SrCuSb in P63/mmc, (0001) surface, ending in half a plane of Sr over CuSb
functional: r2SCAN+rVV10
specific surface energy: 1.08 J/m²

K2Y4Cu4Se9 in C2/m, #12, (001) slab, Se termination above Y, Se and Cu, from the bulk band edges
functional: HSE
VBM depth below vacuum: 5.01 eV

TbCo3B2 in P6/mmm, #191, (11-20) slab, half a plane of Co termination above TbCoB2
functional: r²SCAN
electron work function: 4.09 eV

6H-Ba3NdRu2O9, Ba–Nd exchange defect, charge: 0
functional: r²SCAN
formation energy of a pair of neighbouring anti-site defects: 2.44 eV

CoIn3 in P42/mnm, #136, (111) slab, half a plane of In termination above In
functional: r²SCAN
specific surface energy: 0.83 J/m²

Cu2O in Pn-3m, #224, migration of the Cu vacancy, ion charge: 1, path: the easiest
functional: r2SCAN on a learned potential's paths
E_mig: 0.36 eV

Sr6YAl(BO3)6 in R-3, #148, F-for-O substitution (F_O), 18f (0.01, 0.26, 0.2), growth conditions giving the lowest defect formation energy
functional: r2SCAN with HSE06 band edges
remark: further charges may be stable
formation energy (E_F = E_g/2): 0.78 eV

AlN, Ga–Li complex (Ga_Al–Li_Al)
functional: PBE0
transition level ε(+/0) measured from the VBM: 0.83 eV
transition level ε(0/-) measured from the VBM: 1.49 eV
transition level ε(-/2-) measured from the VBM: 2.19 eV

Mg2NiCu3 in R-3m, #166, (0001) slab, half a plane of Mg termination above Ni and, on the other side, half a plane of Mg termination above 3 Cu
functional: r²SCAN
average surface energy of the two slab faces: 1.56 J/m²
average tensile surface stress (τ_11 + τ_22)/2: 0.6 N/m

CuGa(S1−xSex)2 (x = 0.75) in I-42d, #122, random-alloy phase
functional: r²SCAN
volume: 21.0 A^3/atom

BaSi7P10 in P1, #1, Ba vacancy defect (Vac_Ba), under the most favorable growth conditions for the defect
functional: r2SCAN with HSE06 band edges
defect formation energy of the +4 charge state for E_F at the valence band edge: 1.69 eV
defect formation energy of the +2 charge state for E_F at the valence band edge: 1.06 eV
defect formation energy of the 0 charge state for E_F at the valence band edge: 2.45 eV
defect formation energy of the -1 charge state for E_F at the valence band edge: 2.80 eV
defect formation energy of the -2 charge state for E_F at the valence band edge: 3.51 eV

Ba2Bi2O7 in Imma, #74, Bi vacancy defect (Vac_Bi), defect at 4d (0.25, 0.25, 0.75), referenced to the host's decomposition phases
functional: r2SCAN with HSE06 band edges
remark: further charges may be stable
formation energy (E_F = E_g/2): 2.03 eV

CrGa4 in Im-3m, (110) surface, ending in CrGa2 over 2 Ga
functional: r²SCAN
electron work function: 4.27 eV

Ca4P6O19 in P-1, #2, Y-for-Ca substitution (Y_Ca), Wyckoff 2i, x = 0.1, y = 0.65, z = 0.33, growth conditions giving the defect its lowest formation energy
functional: r2SCAN with HSE06 band edges
defect formation energy of the +1 charge state for E_F at the valence band edge: -3.23 eV
defect formation energy of the -1 charge state for E_F at the valence band edge: 5.54 eV

Ca5Al2Sb6 in Pbam, #55, Se-for-Sb substitution (Se_Sb), Wyck. 4h, x/a = 0.16, y/b = 0.09, z/c = 0.5, allowed chemical potentials that minimize the defect's E_f
functional: r2SCAN+rVV10 with HSE06 band edges
remark: further charges may be stable
defect formation energy of the +1 charge state for E_F at the valence band edge: 0.69 eV
defect formation energy of the -1 charge state for E_F at the valence band edge: 2.03 eV

ordered Mg0.25Cd0.75Cl2 in R-3m, #166
functional: r2SCAN+rVV10
computed 1L band gap: 4.82 eV

La4Bi2S9 in Pnma, #62, (201) slab, LaS termination above S and La, from the bulk band edges
functional: HSE
electron affinity: 4.34 eV

ICl3 in P21/c, #14
functional: r2SCAN+rVV10
hull distance: 0.0 meV atom⁻¹
E_coh per atom: 1.70 eV/atom
theoretical density: 3.22 g/cm3
formation energy E_f calculated with spin–orbit coupling (SOC): -0.358 eV/atom
measured: ICl3 (P-1): density 3.19 g/cm³, formation enthalpy -89.5 kJ/mol (298 K)

BiNbO4 in C2/c, #15, (100) slab, half a plane of Bi termination above O, from the bulk band edges
functional: HSE
electron affinity: 1.85 eV

ordered CuInSe1.5S0.5 in C2, #5, S vacancy defect (Vac_S), under the most favorable growth conditions for the defect
functional: r2SCAN with HSE06 band edges
remark: further charges may be stable
formation energy (E_F = E_g/2): 1.22 eV

TiNi2Cu in Pmmn, #59, (010) slab, 2 Ni termination above TiCu
functional: r²SCAN
electron work function: 4.50 eV

inverse spinel Mg2SnO4 in Imma, V on Sn's site
functional: HSE
transition level ε(+/0) measured from the VBM: 1.34 eV
transition level ε(+/0) measured down from the CBM: 3.14 eV
transition level ε(0/-) measured from the VBM: 3.50 eV
transition level ε(0/-) measured down from the CBM: 0.97 eV

Cu2InGaSe4 in I-42m, (001) surface, ending in half a plane of Cu over 2 Se, from the bulk band edges
functional: HSE
VBM depth below vacuum: 5.23 eV

Mg2SnSiP4 in I-4, O on P's site
functional: HSE
transition level ε(+/0) measured from the VBM: 1.01 eV
transition level ε(+/0) measured down from the CBM: 1.33 eV
transition level ε(0/-) measured from the VBM: 1.28 eV
transition level ε(0/-) measured down from the CBM: 1.06 eV

A-type La2O3, C-for-O substitution (C_O), site 1a: 0 0 0
functional: HSE
remark: further charges may be stable
transition level ε(4+/2+) measured from the VBM: 2.62 eV
transition level ε(4+/2+) measured down from the CBM: 2.66 eV
transition level ε(2+/0) measured from the VBM: 3.00 eV
transition level ε(2+/0) measured down from the CBM: 2.29 eV
transition level ε(0/-) measured from the VBM: 3.03 eV
transition level ε(0/-) measured down from the CBM: 2.25 eV

Mg2NiO3 in Immm, #71, (103) slab, Mg2NiO3 termination above Mg2NiO3, from the bulk band edges
functional: r2SCAN+U
VBM depth below vacuum: 5.01 eV

YCuOSe in P4/nmm, #129, (101) slab, Se termination above CuO
functional: r²SCAN
occupied surface-state energy referenced to the valence band top: 0.56 eV
scalar surface stress ½ Tr f (positive if tensile): 0.8 N/m

SrTe2F10 in C2/c, #15, Sb-for-Te substitution (Sb_Te), under the most favorable growth conditions for the defect
functional: r2SCAN+rVV10 with HSE06 band edges
defect formation energy of the +1 charge state for E_F at the valence band edge: -2.31 eV
defect formation energy of the 0 charge state for E_F at the valence band edge: 1.19 eV
defect formation energy of the -1 charge state for E_F at the valence band edge: 3.51 eV

La2O2Se in P-3m1, #164, Se vacancy defect (Vac_Se), under the most favorable growth conditions for the defect
functional: r2SCAN with HSE06 band edges
defect formation energy of the +2 charge state for E_F at the valence band edge: -4.25 eV
defect formation energy of the +1 charge state for E_F at the valence band edge: -2.48 eV
defect formation energy of the 0 charge state for E_F at the valence band edge: 0.35 eV

Na2YbCdSb2 in Pmc21, #26, (001) slab, half a plane of Na termination above Cd
functional: r2SCAN+rVV10
electron work function: 3.56 eV

alpha-GeTe in R3m, #160, vanadium-for-Ge substitution
functional: r2SCAN+rVV10 with HSE06 band edges
number of singly occupied orbitals in the 0 charge state: 3

Na2CrO4 in Cmcm, #63, (010) slab, half a plane of O termination above Na
functional: r²SCAN
occupied surface-state energy referenced to the valence band top: 0.28 eV
scalar surface stress ½ Tr f (positive if tensile): 0.4 N/m